Calculations on AlCoCu2 (010) (C2/m, no. 12) (4.0 Å film) with r²SCAN+rVV10 yield a degree of spin polarisation around EF of -2.96 % and a highest spin magnetic moment among all atomic sites of 1.767 μ_B.

Calculations on Mg13Mn (010) (C2/m, no. 12) (8.7 Å film) with GGA-PBEsol (remark: not the ground state; doubtful) yield a degree of spin polarisation around EF of -21.09 %.

Calculations on a Zn dopant on a Cu site in AuCu4Er (F-43m, no. 216) (25% Zn) with GGA-PBEsol yield a degree of spin polarisation around EF of -62.54 %, a total spin magnetic moment of the cell of 2.647 μ_B and a highest spin magnetic moment among all atomic sites of 2.614 μ_B.

With r²SCAN, we obtain for Cu2Ni4Pd (Cm) a degree of spin polarisation around EF of -66.70 %, a highest spin magnetic moment among all atomic sites of 0.716 μ_B and an energy relative to the composition-weighted average of Cu2Pd5 and Cu2Ni5 in their C2/m forms of 21.25 meV atom⁻¹.

Calculations on cubic perovskite NiO3Sr with GGA-PBEsol yield a degree of spin polarisation around EF of -35.31 %.

Calculations on a Ga dopant on an Al site in AlCo2Cu2 (R-3m, no. 166) (1 in 7) with GGA-PBEsol yield a degree of spin polarisation around EF of -33.39 % and a highest spin magnetic moment among all atomic sites of 0.992 μ_B.

Calculations on a Mn dopant on a Ru site (14-fold site) in Al4NiPtRu2 (P4mm, no. 99) (1 in 8) with r²SCAN+rVV10 yield a degree of spin polarisation around EF of -2.29 % and a highest spin magnetic moment among all atomic sites of 3.463 μ_B.

Calculations on AuNiPt4 (P4/mmm, no. 123) with HSEsol (remark: doubtful) yield a degree of spin polarisation around EF of -20.61 %.

With rev-vdW-DF2, we obtain for Co4GaSc5 (101) (P4/mmm, no. 123) (9.2 Å film) (remark: doubtful) a degree of spin polarisation around EF of 11.38 %.

Calculations on CoNdSb2 (P4/nmm, no. 129) with vdW-DF2 (remark: doubtful: the cells may be in different spin or electronic states, so their differences needn't come from the stated change) yield a degree of spin polarisation around EF of 74.45 %.

With r²SCAN, we obtain for VAu3 (Pm-3m) a degree of spin polarisation around EF of 55.69 % and a highest spin magnetic moment among all atomic sites of 2.860 μ_B.

With GGA-PBEsol, we obtain for DyGe2Ni2 (100) (I4/mmm, no. 139) (8.1 Å film) a degree of spin polarisation around EF of -68.75 % and a highest spin magnetic moment among all atomic sites of 4.679 μ_B.

With GGA-PBEsol, we obtain for the (11-20) surface of CoCuAl5 (R3m) (4.2 Å film) (remark: doubtful) a degree of spin polarisation around EF of -34.55 %.

With r²SCAN, we obtain for CrCu2S8Ti3 (R-3m, no. 166) (remark: not the ground state; doubtful) a degree of spin polarisation around EF of -24.43 %.

Calculations on the (110) surface of RhCo (I41/amd) (5.1 Å film) with r²SCAN+rVV10 (remark: doubtful) yield a degree of spin polarisation around EF of -62.13 %.

Calculations on the neutral vanadium self-interstitial in BrCl5Rb2V (I4mm, no. 107) (36-atom cell) with r²SCAN+D3(BJ) yield a degree of spin polarisation around EF of 99.86 % and a total spin magnetic moment of the cell of 9 μ_B.

Calculations on EuPPd (11-20) (P63/mmc, no. 194) (6.2 Å film) with HSE12 yield a degree of spin polarisation around EF of 60.07 % and a highest spin magnetic moment among all atomic sites of 6.912 μ_B.

With HSEsol, we obtain for a (111) film of Mn3Rh (about 8 Å thick, with Fe for the outermost Mn) a degree of spin polarisation around EF of -50.72 % and a highest spin magnetic moment among all atomic sites of 3.788 μ_B.

With r²SCAN+rVV10, we obtain for CrHf2N4Ti (100) (I-4m2, no. 119) (6.6 Å film) (remark: doubtful) a degree of spin polarisation around EF of -20.83 %.

Calculations on neutral antisite W on the Cr sublattice (next to 8 Cr) in Cr3W (Fm-3m, no. 225) (32-atom cell) with BEEF-vdW yield a degree of spin polarisation around EF of -7.78 % and a highest spin magnetic moment among all atomic sites of 0.606 μ_B.

Calculations on the (110) surface of EuHg (Pm-3m) (8.1 Å film) with HISS yield a degree of spin polarisation around EF of -2.76 % and a highest spin magnetic moment among all atomic sites of 7.056 μ_B.

Calculations on Cu2FePt (100) (I-4m2, no. 119) (3.7 Å film) with r²SCAN+rVV10 (remark: doubtful) yield a degree of spin polarisation around EF of -57.11 %.

Calculations on a Li dopant on a Si site in Co3Si (P63/mmc, no. 194) (16.7% Li) with GGA-PBEsol yield a degree of spin polarisation around EF of -49.52 % and a highest spin magnetic moment among all atomic sites of 1.219 μ_B.

Calculations on a Pb dopant on an As site (next to 1 As, 2 Co and 1 Fe) in As4CoFe (P2/m, no. 10) (1 in 16) with OFR2 yield a degree of spin polarisation around EF of 12.33 %, a total spin magnetic moment of the cell of 1.003 μ_B and a highest spin magnetic moment among all atomic sites of 0.310 μ_B.

With GGA-PBEsol, we obtain for a substitutional Cu impurity (site 1 of 4) in Mn (I-43m, no. 217) (1 in 29) a degree of spin polarisation around EF of 5.29 %.

Calculations on Fe substituting for Cu in CuIn5 (I4/mcm) (1 in 4) with HSE yield a degree of spin polarisation around EF of -3.03 %, a total spin magnetic moment of the cell of 1.979 μ_B and a highest spin magnetic moment among all atomic sites of 2.843 μ_B.

Calculations on Hf3VTe8 (R-3m) with DFT-LDA yield a degree of spin polarisation around EF of 36.68 %.

Calculations on the (110) surface of ZrNb4Mn5 (P4/mmm) (4.3 Å film) with DFT-LDA yield a degree of spin polarisation around EF of -32.04 % and a highest spin magnetic moment among all atomic sites of 1.547 μ_B.

With r²SCAN+rVV10, we obtain for MnPd2Sn (110) (Fm-3m, no. 225) (6.7 Å film) (remark: doubtful) a degree of spin polarisation around EF of -9.34 %.

Calculations on AuCo3Sn2 (10-10) (P-3m1, no. 164) (3.7 Å film) with GGA-PBEsol yield a degree of spin polarisation around EF of -57.31 % and a highest spin magnetic moment among all atomic sites of 1.804 μ_B.

Calculations on NiPt3 (110) (Pmmm, no. 47) (4.4 Å film) with r²SCAN+rVV10 (remark: doubtful) yield a degree of spin polarisation around EF of -28.70 %.

With HSE, we obtain for Fe2Pd5 (001) (C2/c, no. 15) (3.5 Å film) (remark: doubtful: the cells may be in different spin or electronic states, so their differences needn't come from the stated change) a degree of spin polarisation around EF of 19.20 %.